DFT results

InGaZnO4 (amorphous, low density, 5.53 g/cm³), O atom (bonded to 1 In, 1 Ga and 1 Zn; to 1 In, 1 Ga and 2 Zn without the defect; 2.52 Å from the defect) at interstitial H (charge -1; as H on metal; nearest metals Zn at 1.7 Å, In at 1.9 Å, Zn at 3.0 Å, Ga at 3.3 Å and Ga at 3.5 Å) / r2SCAN meta-GGA (remark: such values missed their lab check; a learned potential made the glass; usually not the lowest form at this charge; the sign means little, as η is near 1) / quadrupole coupling C_Q of ¹⁷O 4.20 MHz / field-gradient asymmetry η 0.99